First-principles data

Formula	Symmetry	Case	Theory	Result
tetragonal Ti₃Nb₃C₄N₂	P4mm	-	PET-OMAD-S (machine-learned potential)	bulk modulus B 267 GPa
trigonal TaTi₃CN₃	P3m1	using the TaW₃CN₃ cell parameters	DFT-PBEsol	D(E) averaged from about 0.2 eV below to about 0.2 eV above EF 0.632 states/eV per atom; spin polarization P close to the Fermi level 23.50 %; maximum local spin moment 0.214 Bohr magnetons
Ca2PtN2	I4/mmm	-	SevenNet-l3i5 (machine-learned potential)	bulk modulus B 66 GPa
tetragonal W₄VRu	P4/mmm	-	hybrid DFT (HSE06)	theoretical bandgap 0.00 eV
Hg2ZnSe2Te	I-4m2	-	PET-OMat-S (machine-learned potential)	formation energy per atom -0.32 eV atom⁻¹
rhombohedral In₃GaSe₃S	R3m	[11̄00], [0001] shear strain component = +3%	r²SCAN+D4	theoretical bandgap 0.90 eV
trigonal lanthanum oxytelluride	P3̄m1	-	MACE-MPA-0 (machine-learned potential)	Hill shear modulus 36.59 GPa; polycrystalline Young's modulus (Hill) 93.53 GPa; elastic stiffness constant C11 109.8 GPa; elastic stiffness constant C12 47.66 GPa; elastic stiffness constant C13 49.39 GPa; elastic stiffness constant C33 120.7 GPa
tetragonal GdSnN	P4/nmm	-	mBEEF	magnetic moment 2.20 μB per atom